Computed values

At the r²SCAN level, monoclinic ordered KGeAs₀.₅Sb₀.₂₅P₀.₂₅ (Cm) shows a V/N of 28.0 Å^3/atom.
At the GGA-PBEsol level, Zr4In2AlGa (Cmmm) (2 + 2 superlattice) shows a V/N of 19.9 Å^3/atom.
At the GGA-PBEsol level, Cs2RuI6 (Fm-3m) shows a V/N of 38.7 Å^3/atom.
At the PET-MAD-S 1.6 (machine-learned potential) level, orthorhombic VWB₄ (Pmma) (2 + 2 superlattice) shows a V/N of 8.2 Å^3/atom.
According to GGA-PBEsol, tetragonal YCoFeSiGe (P4̄m2) (1 + 1 superlattice) has a V/N of 14.9 Å^3/atom.
According to HSE, orthorhombic BaSrCuO₃ (Pmmn) (2 + 2 superlattice) has a V/N of 15.7 Å^3/atom.
According to GGA-PBEsol, NaLiSc2S4 (P3m1) (1 + 1 superlattice) has a V/N of 18.8 Å^3/atom.
At the HSE level, monoclinic BaSr₂TeSe₂ (Cc) shows a V/N of 35.0 Å^3/atom.